Calculated properties

* the gas-phase ion-pair formation e⁻ + ZrOCl → ZrO⁺ + Cl⁻ + e⁻: PBE0-D3(BJ)//ωB97X-D3(BJ) (remark: not checked against measurements) thermodynamic threshold energy at 0 K 8.07 eV
* a-Ta2O5 slab with 4.7 surface OH per nm², reaction C3H9OSi* + H2 → C3H10OSi + H* at a full inhibitor layer of (dimethylamino)trimethylsilane (bound by SiMe3(NMe2) + H* → SiC3H9* + C2H7N; 3.9 per nm²), cell footprint 1.27 nm², gas pressure set to 10 Pa: transition-state theory on ωB97M-V//r2SCAN+rVV10 (remark: r2SCAN+rVV10 missed its lab check on layers' densities and losses; one patch of a glass that a learned potential made; the slab has a lower form) Arrhenius activation energy of the reaction from the adsorbed state at 250 °C 1.78 eV, base-10 logarithm of the unimolecular rate constant from the adsorbed state in s⁻¹ at 250 °C -7.6, decadic logarithm of the reverse reaction rate constant, k in s⁻¹, at 250 °C 12.5, lg of the reactive collision probability at the surface at 250 °C -19.8
* loss of one H atom from adsorbed CH3NC(CH3)NCH to the Cu(111) surface, leaving CH3NC(CH3)NC* and H*: rev-vdW-DF2 (remark: this method missed its lab check) activation energy from the adsorbed reactant 0.95 eV
* β-Si3N4(0001) with 6.0 Si-H and 6.0 NH per nm², recoil ejection of NH from the surface, outward momentum normal to the surface imparted to the entire NH moiety, attached via 2 N–Si bonds with its N lying 1.22 Å beneath the topmost atom, 1.50 nm² simulation cell, 0 K: PBEsol on r2SCAN geometries (remark: not checked against measurements) frozen-geometry removal energy E_rem of neutral NH 7.65 eV
* hexagonal Al5W (No. 182): optB88-vdW//rev-vdW-DF2 formation energy -0.16 eV atom⁻¹
* gaseous PHCl⁺, singlet, cation of: chlorohydridophosphorus: ωB97X-D3(BJ) Hirshfeld partial charge on phosphorus 0.67 e, Hirshfeld partial charge on hydrogen 0.07 e, Hirshfeld partial charge on chlorine 0.26 e
* a Si dangling bond (backed by two Si and one O) near the interface of Al2O3 on Si(001), 0.6 Å into the Si from interface 1, the upper (001) face of Si against Al2O3, total charge 0, reaction: Si-H + HF → Si-F + H2: r2SCAN + harmonic transition-state theory (remark: one path at one site in one model; only H's modes are counted; no tunnelling; not checked against measurements) deuterium kinetic isotope effect (kH/kD) on the forward rate constant at 125 °C 2.3, deuterium kinetic isotope effect (kH/kD) on the forward rate constant at 400 °C 1.8, kH/kD for the reverse reaction at 125 °C 1.8, kH/kD for the reverse reaction at 400 °C 1.8
* an isolated pair of neutral Br and Mo atoms, lowest electronic state found, head-on collision, by centre-of-mass energy: scalar-relativistic LDA (remark: not checked against measurements) distance of closest approach at 1 eV 1.816 Å, distance of closest approach at 3 eV 1.749 Å, distance of closest approach at 10 eV 1.602 Å, distance of closest approach at 30 eV 1.396 Å, distance of closest approach at 100 eV 1.131 Å, distance of closest approach at 300 eV 0.882 Å
* hydrogenated amorphous SiCN with 21 atomic percent hydrogen (simulated as Si46N32C26H28), one H2O molecule, at the diffusion bottleneck of one model cell, within a ring of 9 silicon, 4 carbon and 5 nitrogen atoms, centred 1.42 Å from the nearest atom of the undistorted glass, with a closest contact of 1.71 Å between H and H: r2SCAN on r2SCAN+rVV10 geometries (remark: not checked against measurements; the glass is a bond-switching model; for the intact gas, which may also react with the glass) gas permeation barrier, taken as the maximum insertion energy along the easiest path through the glass with respect to the free gas 1.48 eV, diffusion barrier (highest point on the lowest-barrier path through the glass, relative to the lowest-energy site) 1.96 eV
* hafnon (hafnium silicate), Va_{Si}, total spin moment of 1 μB in the -3 charge state and 0 μB in the -4 charge state, with a metastable structure in the -4 charge state: HISS (remark: one charge is never the lowest (negative U); such values missed their lab check) vertical emission energy for recombination of a conduction band electron with the defect in charge state -3 2.60 eV, vertical defect-to-conduction-band transition energy, initial charge -4 6.19 eV, vertical optical emission energy, defect to valence band, charge -4 before capture 2.02 eV, vertical valence-band-to-defect transition energy, initial charge -3 5.61 eV
* bare α-Al2O3(0001), N atom (bonded to 2 C and Hf) of intact adsorbed Hf(NEtMe)4, coverage 0.73 per nm²: r2SCAN ΔSCF on r2SCAN+rVV10 geometries (remark: not checked against measurements) N 1s core-level shift relative to N bonded to 2 C and one Hf in gas-phase Hf(NEtMe)4 -0.19 eV, initial-state N 1s binding energy shift with respect to N bound to 2 C and Hf in gaseous TEMAH 0.63 eV, contribution of final-state effects to the N 1s XPS shift relative to nitrogen bonded to 2 C and Hf in gaseous tetrakis(ethylmethylamido)hafnium -0.82 eV
* the 180° domain wall on (100) in polar orthorhombic (Pca21) HfO2, with the tetragonal pattern reversed and the polar layers in register, at +2% biaxial strain across the polar axis: HSE06 on r2SCAN+rVV10 geometries (remark: not checked against measurements) domain wall formation energy (DWE) 410.3 mJ/m², domain-wall propagation barrier for one step of the whole wall, O crossing the cation plane 27.8 mJ/m²
* gas-phase dissociation SiMe3(dmp) → SiMe2(dmp) + CH3, dmp: 3-dimethylaminopropyl: B2GP-PLYP-D3(BJ)//ωB97X-D3(BJ) (remark: not checked against measurements) bond dissociation energy (BDE) at 0 K 3.81 eV
* gaseous YI3, name: yttrium triiodide: ωB97X-D3(BJ) Y–I distance (center to ligand) 2.755 Å, I–Y–I angle 120 degrees
* cubic Rh (rhodium) (No. 225), vacancy-assisted Ru migration, on the Rh sublattice, in a pair with one Rh vacancy: PBEsol on r2SCAN geometries (remark: the same calculation in r2SCAN missed its lab check on differences between solutes) activation energy of diffusion with equilibrium vacancies 4.55 eV, diffusion activation energy at constant vacancy concentration 2.38 eV
* polar o-Hf0.5Zr0.5O2 with 3.12% of the cations replaced by Mg and 1.56% of the O sites left vacant as compensation, film orientation (111), biaxial strain 0%, one Zr16Hf15MgO63 SQS, switching path: uniform, polar ↔ spacer layer swap: DFT-LDA (remark: the same calculation in r2SCAN+rVV10 missed its lab check; real films switch at far lower fields) theoretical intrinsic coercivity from the steepest slope of the polarization-reversal path, forward 10.9 MV/cm, intrinsic coercive field from the maximum slope of the switching path, backward 10.1 MV/cm